Calculated properties

Crystal & Space group & System & Theory & Remark & Magnetic moment per atom [Bohr magnetons per atom] \\
\hline
double perovskite Ba$_{2}$ZnOsO$_{6}$ & - & at 3 GPa & WC & - & 0.19 \\
CrMnSe$_{2}$ & P$\bar{3}$m1 & at 2.5 GPa & PBE & not the ground state & 1.83 \\